First-principles data

interstitial H near the interface of amorphous Al2O3 on amorphous SiO2, 4.7 Å into the amorphous SiO2 from interface 1, bonded to 1 O at charge +1, bonded to 1 Si at charge -1 | HSE06 (remark: one site in one model; a metastable level; includes a wider rearrangement of the stack; the H stays a proton, with its electrons on the stack's own atoms; not converged with the cell's size; this method missed its lab check; includes rebonding) | vertical level above valence band of amorphous Al2O3 (charge 0 to +1) 1.01 eV | relaxation energy after the vertical transition (charge 0 to +1) 3.67 eV | mass-weighted displacement ΔQ between the charge states (+1/0) 17.7 amu^½ Å